single Bi atom adsorbed on a suspended 2H-WSe2 monolayer by HSE06 (remark: lacks dispersion, which matters here; such sites, shapes and spins missed their lab check) → separation between the Bi atom and its closest neighbour, Se, for q = 0 4.00 Å, h_Bi above the outer atomic plane (q = 0) 3.52 Å, Bader (QTAIM) charge of the Bi atom, q = 0 0.04 e